## Ti₂Rh₉Cu in #123, neutral Hᵢ center, 48-atom host supercell
PBEsol results
density of states within about 0.4 eV of the Fermi level: 0.914 states/eV per atom

## Mg₈Ag₆Sn in #148
HSE06 results
density of states within about 0.4 eV of the Fermi level: 0.303 states/eV per atom

## Zr₅ZnSn₃ in #193, Hg_Zn center, 1 in every 4 substituted
PBEsol results
density of states within about 0.4 eV of the Fermi level: 0.722 states/eV per atom

## Ti₅Hf₂C₂N₅ in #2
HISS+SOC results
density of states within about 0.4 eV of the Fermi level: 0.237 states/eV per atom

## MgSc₃Ru₂ in #123, Ni_Ru center, 1 in every 8 substituted
r²SCAN results
density of states within about 0.4 eV of the Fermi level: 0.518 states/eV per atom

## Ca₅Au₂ in #2, Sr_Ca center (3-fold site), 1 in every 20 substituted
r²SCAN results
density of states within about 0.4 eV of the Fermi level: 0.783 states/eV per atom

## Pt7Cu in Fm-3m, Co substituting for Pt (next to 12 Pt), 1 in 28
HSE06 results
density of states within about 0.4 eV of the Fermi level: 0.700 states/eV per atom
spin polarisation near the Fermi level: -5.91 %
largest spin moment on one atom: 2.507 μB

## ZrNb₂N₃ in #187
AM05 results
density of states within about 0.4 eV of the Fermi level: 0.305 states/eV per atom